PBE0-D3(BJ) on r2SCAN+rVV10 geometries run on a-GeS2, one CO molecule, at one cell's bottleneck, centred 2.85 Å from the nearest atom of the undisturbed glass, closest contact C to S 3.21 Å (remark: not checked against measurements; a learned potential made the glass; the barrier is only a lower bound for its path) finished: energy barrier for permeation from the gas phase to the highest saddle point on the most favourable path through the glass = 0.65 eV, E_a for diffusion (highest transition state on the easiest route through the glass vs. the most stable site) = 0.96 eV
DD-PBE0 on r2SCAN geometries run on an extra Mo atom in amorphous SiOₓ with x = 1.75, charge +1, Fermi level at mid-gap, mean over cells' lowest sites (remark: not checked against measurements; the glass is a bond-switching model) finished: insertion energy relative to an isolated Mo atom = -0.78 eV
harmonic transition-state theory on RPBE//rev-vdW-DF2 run on reaction AlI* → Al* + I* on Al/Cu-terminated η2-CuAl(001) (axes b < c < a) finished: log10 k_fwd (s⁻¹) at 200 °C = 10.4, log10 k_fwd (s⁻¹) at 300 °C = 10.7, log10 k_fwd (s⁻¹) at 400 °C = 11.0, common logarithm of the rate constant of the back reaction in s⁻¹ per site, at 300 °C and unit coverages = 9.6, log10 of the reactive sticking probability at 300 °C = 0.0
harmonic transition-state theory on optB88-vdW//rev-vdW-DF2 run on breakdown of CCCHCHCO already adsorbed on rhodium (100) into CHCHCC* and CO* (remark: the same calculation in rev-vdW-DF2 missed its lab check on barriers) finished: log10 k_fwd (s⁻¹) at 200 °C = 8.1, log10 k_fwd (s⁻¹) at 300 °C = 9.2, log10 k_fwd (s⁻¹) at 400 °C = 9.9, common logarithm of the rate constant of the back reaction in s⁻¹ per site, at 300 °C and unit coverages = 3.0
r2SCAN run on amorphous Ga-Zn oxide (Ga:Zn = 5:1), Ga atom (bonded to 4 O; 2.62 Å from the defect) at interstitial H (charge -1; as H on metal; nearest metals Ga at 1.5 Å, Ga at 2.4 Å, Ga at 2.6 Å, Ga at 3.0 Å and Ga at 3.1 Å) (remark: not checked against measurements; a learned potential made the glass; usually not the lowest form at this charge; without the cell's charged background, about 0.2 eV higher per unit of positive charge; with the core hole its sign may differ) finished: initial-state Ga 1s core-level shift (CLS) from the mean Ga binding energy in the defect-free film = -0.53 eV, initial-state Ga 1s core-level shift (CLS) from the same atom's binding energy in the pristine structure = 0.07 eV
LAK ΔSCF on r2SCAN geometries run on a-In–Ga–Zn–O with cation ratio In:Ga:Zn = 1:3:6, Ga atom (neighbours O at 1.80, 1.80 and 1.80 Å; H at 1.68 Å; nearest metal Ga at 3.03 Å; 1.68 Å from the defect) at an O vacancy holding one H (charge +1; as H on metal; the missing O was bonded to 2 Ga and 1 Zn; nearest metals Ga at 1.8 Å, Ga at 1.8 Å, Zn at 2.6 Å, Zn at 3.2 Å and Ga at 3.4 Å) (remark: not checked against measurements; a learned potential made the glass; without the cell's charged background, about 0.2 eV higher per unit of positive charge) finished: gallium 2p core-level binding energy minus its mean value in the film without defects = 0.09 eV
r2SCAN run on non-crystalline In-Ga oxide of metal composition In:Ga = 3:1, O atom (bonded to 2 In and 1 Ga; 2.37 Å from the defect) at interstitial H (charge -1; as H on metal; nearest metals Ga at 1.7 Å, In at 2.0 Å, Ga at 2.6 Å, In at 3.6 Å and Ga at 3.7 Å) (remark: such values missed their lab check; a learned potential made the glass; usually not the lowest form at this charge) finished: nuclear quadrupole coupling constant C_Q of ¹⁷O = 5.84 MHz, asymmetry parameter η of the electric field gradient tensor = 0.42
HISS run on V_O with NH added near the interface of o-HfO2(100) on a-SiO2, 0.7 Å into the orthorhombic HfO2 from interface 1 (remark: one site in one model; a lower state of another sort isn't counted; not checked against measurements) finished: binding energy (positive if bound) relative to a free NH radical (Fermi level at mid-gap of orthorhombic HfO2) = 2.93 eV
r2SCAN run on Al3Sc (scandium trialuminide) [Pm-3m], L12 structure, in compression along [110], other stresses relaxed finished: Young's modulus E in the linear elastic regime = 198 GPa
PBEsol on HSE06 geometries run on baddeleyite (zirconia), aluminum–tantalum defect pair (Al_Zr–Ta_Zr), charge -1, spin 1/2, about C1 symmetry, nucleus: O with 1 Al at 2.08 Å, 2 Zr at 2.15 to 2.46 Å and 1 Ta at 2.23 Å, 2.23 Å from the atom with the most spin finished: ¹⁷O A_iso = 0.37 MHz, electron–nuclear dipolar coupling constant T for ¹⁷O (A∥ = A_iso + 2T) = -3.33 MHz, ¹⁷O quadrupole coupling constant = 1.71 MHz, Voronoi spin population of the atom = 0.029 electrons
r2SCAN run on a-In–Ga–Zn–O with cation ratio In:Ga:Zn = 5:1:6, O atom (bonded to 2 In and 2 Zn; 2.43 Å from the defect) at an O vacancy holding two H (charge 0; as two H on metals; the missing O was bonded to 4 Zn; nearest metals Zn at 1.9 Å, Zn at 1.9 Å, Zn at 1.9 Å, Zn at 2.2 Å and Ga at 3.5 Å) (remark: not checked against measurements; a learned potential made the glass; with the core hole its sign may differ) finished: initial-state O 1s core-level shift (CLS) from the mean O binding energy in the defect-free film = 0.03 eV, initial-state O 1s core-level shift (CLS) from the same atom's binding energy in the pristine structure = -0.24 eV
r2SCAN + T-matrix and Boltzmann transport run on diamond-cubic Ge [Fd-3m], interstitial Co, charge +1, 2 unpaired electrons, no free-carrier scattering (remark: this method missed its lab check on dopants that give free carriers; leaves out scattering by the defect's spin or reorientation) finished: lattice thermal conductivity (LTC) with 1 × 10^17 defects/cm^3 at room temperature = 60.4 W m⁻¹ K⁻¹, 300 K lattice thermal conductivity at a defect density of 1E18 cm-3 = 60.1 W m⁻¹ K⁻¹, κ_L at room temperature with 1 × 10¹⁹ defects/cm³ = 58.1 W m⁻¹ K⁻¹, κ_latt(300 K) at a defect concentration of 1×10²⁰ cm⁻³ = 46.6 W m⁻¹ K⁻¹, lattice thermal conductivity at room temperature for a defect concentration of 1 × 10²¹ cm⁻³ = 25.1 W m⁻¹ K⁻¹
RPBE//rev-vdW-DF2 run on HCOOH coadsorbed with EtCp on Ir(211) (EtCp preadsorbed at 1.6 nm⁻²), 1.82 nm² cell (remark: the same calculation in rev-vdW-DF2 missed its lab check on clean surfaces) finished: E_ads (negative if bound) = -0.31 eV
rev-vdW-DF2 on r2SCAN+rVV10 geometries run on a-GeSe2, reaction Ge-Se + H2S → Ge-SH + H-Se of one molecule with one Ge-Se bond, at one 2.44 Å bond picked for a low transition state, with the attacked Ge bonded to 2 Se, and the leaving Se to 2 Ge at an angle of 94° to the bond (remark: barely checked against measurements; a learned potential made the glass; probably about 0.2 eV too low, to judge by coupled cluster on molecules; the attacked bond doesn't fully break) finished: transition-state energy relative to the gas-phase molecule and pristine glass = 0.45 eV, transition-state energy above the molecule's lowest state beside the bond = 0.57 eV
r2SCAN+rVV10//rev-vdW-DF2 run on reaction Al(C2H5)2(Cp)* → Al(C2H5)2* + (Cp)* on Al-terminated NiAl(100) (remark: the same calculation in rev-vdW-DF2 missed its lab check; no saddle was found on the path) finished: E_max(proposed path) − E(gas-phase reactant) = -2.86 eV
r2SCAN ΔSCF on r2SCAN+rVV10 geometries run on (OH + H)/Si0.5Ge0.5(100) (Si–OH and Ge–H on each dimer, alternate sides of the row), O atom (in O3Ru; bonded to Ru) of reacted RuO4 (split into O2Ru (on Ge and Si), O (on Si) and O (on Ge and Si)), coverage 0.82 per nm² (remark: not checked against measurements; one random arrangement of the alloy; other products may be lower; less sure, as electrons probably drifted into a level that the hole pulls down) finished: O 1s XPS chemical shift referenced to the O atom bonded to Ru in the free RuO4 molecule = -4.64 eV, screening contribution to the O 1s binding energy shift with respect to O bound to Ru in gaseous RuO4 = -2.99 eV